DFT results

| crystal | case | method | remark | quadrupole coupling C_Q of ¹¹⁵In [MHz] | field-gradient asymmetry η |
|---|---|---|---|---|---|
| a-InGaZnO<sub>4</sub> obtained at a quenching rate of 3 K ps⁻¹ | In atom (bonded to 6 O; 2.81 Å from the defect) at an O vacancy holding two H (charge +2; as one H on metal and a hydroxyl; the missing O was bonded to 3 Ga; nearest metals Ga at 1.6 Å, Ga at 2.1 Å, Ga at 2.7 Å, Ga at 2.9 Å and In at 3.4 Å) | r2SCAN | such values missed their lab check, which had only other elements; a learned potential made the glass; includes a lasting rearrangement of the glass | -176 | 0.59 |